Simulation summary

CrMo5Ge2 [P-4m2] was studied in TPSS (remark: doubtful: it includes the strain energy of another functional's geometry), where its enthalpy of mixing ΔH_mix from the Pm-3n end members Cr3Ge and Mo3Ge equals 32.69 meV/atom.